According to DFT (PBEsol), Ba2ZrTiO6 in P4mm (remark: doubtful: the cell may not be fully relaxed) has a total energy with respect to the P4/mmm structure of 0.12 meV atom⁻¹.